Simulation summary

Task: estimate the ωB97M-V/SMD//B3LYP-D4 result for Mo–N bond scission by H3PO4(aq) in the MoO2(OH)-NHMoO2OH cluster model of an oxidized Mo nitride surface (3 further explicit waters, etchant at 1 mol/L, a path on which the metal first binds the new group) (remark: this method missed its lab check; rough, as its top isn't a saddle; the metal has fewer neighbors than in many solids, so may react far more easily than its film; the metal may hold too few waters; ωB97M-V's barriers on metals are below measured ones; forms with a further bridge, which can be much lower, were left out).
Answer: Gibbs energy barrier at 25 °C (largest rise from the reactants or any minimum reached first) 21.0 kJ/mol and log10 of the Eyring rate per bond in s⁻¹ (25 °C, 1 mol/L of etchant) 9.1

Task: estimate the r2SCAN-D4/SMD//B3LYP-D4 result for the aqueous cleavage of the Si-Cl bond of Si(SiH3)3-Cl (a cluster model of silicon after a halogen's etch) by F⁻ (3 further explicit waters, etchant at 1 mol/L, associative path) (remark: this method missed its lab check; rough, as its top isn't a saddle).
Answer: Gibbs energy barrier at 25 °C (largest rise from the reactants or any minimum reached first) 32.7 kJ/mol and log10 of the Eyring rate per bond in s⁻¹ (25 °C, 1 mol/L of etchant) 7.1

Q: What does ωB97M-V/SMD//B3LYP-D4 give for OH⁻ attack on the Si-Si bond of SiF3-SiH2PH2 in water (cluster model of P-doped silicon) (3 further explicit waters, etchant at 1 mol/L, associative path) (remark: this method missed its lab check)?
A: The Gibbs energy barrier at 25 °C (largest rise from the reactants or any minimum reached first) is 68.5 kJ/mol and the log10 of the Eyring rate per bond in s⁻¹ (25 °C, 1 mol/L of etchant) is 0.8.

Q: What does ωB97M-V/SMD//B3LYP-D4 give for hydrolytic Ge–H scission in GeH3-H by H3O⁺ under acidic aqueous conditions (3 further explicit waters, etchant at 1 mol/L, direct path with no adduct) (remark: this method missed its lab check; ωB97M-V's barriers for Ge and SiGe are far above those from measured etch rates)?
A: The Gibbs energy barrier at 25 °C (largest rise from the reactants or any minimum reached first) is 144.4 kJ/mol, the log10 of the Eyring rate per bond in s⁻¹ (25 °C, 1 mol/L of etchant) is -12.5 and the log10 of the second-order Eyring rate constant per bond in L mol⁻¹ s⁻¹ (25 °C, dilute limit) is -12.5.

Task: estimate the LC-ωPBE-D3(BJ)/SMD//B3LYP-D4 result for the Si-O hydrolysis step in acidic wet etching of low-k OSG (modeled by the Si(CH3)F2-OSiH3 cluster) with aqueous H3O⁺ (3 further explicit waters, etchant at 1 mol/L, a second alternative to the lowest path found, associative path) (remark: this method missed its lab check; probably too high, as the hydronium must stay beside the bond).
Answer: Gibbs energy barrier at 25 °C (largest rise from the reactants or any minimum reached first) 99.8 kJ/mol

Task: estimate the LC-ωPBE-D3(BJ)/SMD//B3LYP-D4 result for acidic hydrolytic cleavage of the Ge-Ge linkage in the Ge cluster model Ge(OH)3-GeH3 with aqueous H3O⁺ (3 further explicit waters, etchant at 1 mol/L, an alternative to the lowest path found, direct path with no adduct) (remark: this method missed its lab check; probably too high, as the hydronium must stay beside the bond; ωB97M-V's barriers for Ge and SiGe are far above those from measured etch rates).
Answer: Gibbs energy barrier at 25 °C (largest rise from the reactants or any minimum reached first) 222.4 kJ/mol

Q: What does LC-ωPBE-D3(BJ)/SMD//B3LYP-D4 give for the aqueous-phase reaction of H2O with Ge(GeH3)(OH)2-GeH3 (Ge cluster model) that breaks the Ge-Ge bond (1 further explicit water, in pure water, an alternative to the lowest path found, direct path with no adduct) (remark: this method missed its lab check; ωB97M-V's barriers for Ge and SiGe are far above those from measured etch rates)?
A: The Gibbs energy barrier at 25 °C (largest rise from the reactants or any minimum reached first) is 177.1 kJ/mol.

Task: estimate the ωB97M-V/SMD//B3LYP-D4 result for the aqueous oxidation of the Si-Ge bond of SiF3-Ge(SiH3)3 (a cluster model of SiGe) by peracetic acid (3 further explicit waters, etchant at 1 mol/L, multistep oxidation) (remark: this method missed its lab check; ωB97M-V's barriers for Ge and SiGe are far above those from measured etch rates).
Answer: Gibbs energy barrier at 25 °C (largest rise from the reactants or any minimum reached first) 40.7 kJ/mol, log10 of the Eyring rate per bond in s⁻¹ (25 °C, 1 mol/L of etchant) 5.7 and log10 of the second-order Eyring rate constant per bond in L mol⁻¹ s⁻¹ (25 °C, dilute limit) 5.7